r2SCAN predicts that alpha-ZrI2 has a density-of-states mass of the electrons of 3.02 mₑ, an electron mass in the lightest direction of 0.41 mₑ, an electrons' distance to the next band at their edge of 0.05 eV, a density-of-states mass of the holes of 1.25 mₑ, a hole mass in the lightest direction of 0.73 mₑ and a hole mass in the heaviest direction of 1.00 mₑ.

rVV10 predicts that Hg2O (P-1) has a formation energy of -0.24 eV/atom.

r2SCAN+rVV10 gives FeOCl-type TiNBr (remark: without LO-TO splitting) a highest zone-center phonon frequency of 660 cm-1.

r2SCAN gives NaBF4 (Pnma) (remark: without LO-TO splitting) a highest zone-center phonon frequency of 1160 cm-1.

r2SCAN+rVV10 gives NaInSnTe4 (I-4) a density of 4.86 g/cm³, an energy above competing phases of 35 meV/atom and a cohesive energy of 2.93 eV/atom.

r2SCAN, of the electrons alone, at long wavelengths gives Tl2Se2S (Cmc21) a birefringence of 0.344 and a refractive index of 3.187.

r2SCAN+rVV10 predicts that SrCa4 (P63/mmc) has a calculated band gap of 0.00 eV.

r2SCAN predicts that RuGa2Sn (P42/mnm) has a density of 7.93 g/cm³, an energy above competing phases of 174 meV/atom, a cohesive energy of 3.96 eV/atom and a states at Fermi level of 0.21 per eV per atom.

HSE06 predicts that K2In2SnO6 (C2/m) has a net magnetic moment of 0.00 μB/atom.

r2SCAN predicts that Li4Se (I41/amd) has a volume of 20.5 Å³/atom.

r2SCAN+rVV10 gives LiAuAs2Te4 (C2/m) a net magnetic moment of 0.00 μB/atom.

a switching path (energies and Berry phases in r2SCAN+U) gives LiNbO3-type FeGaO3 (R3c) an ideal switching field of 25.9 MV/cm.